Calculated properties

We ran DFT (r2SCAN) on CuAl2 (space group I4/mcm) (C16 structure, in shear on (011) along [11-1], other stresses relaxed) and found that its length of the most stretched Cu–Al bond at 0% shear strain is 2.551 Å, its length of the most stretched Cu–Al bond at 1.4% shear strain is 2.564 Å, its length of the most stretched Cu–Al bond at 3.5% shear strain is 2.587 Å, its length of the most stretched Cu–Al bond at 5.2% shear strain is 2.612 Å, its length of the most stretched Cu–Al bond at 6.1% shear strain is 2.625 Å and its length of the most stretched Cu–Al bond at 7% shear strain is 2.639 Å.